| crystal | symmetry | functional | result |
|---|---|---|---|
| TaScCa2O6 | P4/mmm, no. 123 | GGA-PBEsol | lowest optical phonon at the zone centre (negative if imaginary) -222.7 cm⁻¹; mean electronic relative permittivity 4.860; long-wavelength refractive index (mean over directions) 2.205; birefringence (extraordinary less ordinary index) 0.008 |
| ordered Al0.5Sc0.5N | C2/m, no. 12 | r²SCAN | lowest optical phonon at the zone centre (negative if imaginary) 180.4 cm⁻¹; mean electronic relative permittivity 7.164; long-wavelength refractive index (mean over directions) 2.677 |